Calculated properties

formula  symmetry  theory  remark  result
tetragonal AlAuO2  I41/a  r2SCAN+rVV10  -  net moment 0.0 μB per atom
Ca2CoFeO6  P21/c  r2SCAN+U  -  density 4.55 g/cm³; energy above competing phases 52 meV/atom; states at Fermi level 0.01 per eV per atom
tetragonal RhMnSbO6  P42nm  r2SCAN+U  -  volume 11 Å³ per atom
cubic Pd2TmSb  Fm-3m  DFT (PBE)  4f moments left out  net moment 0.0 μB per atom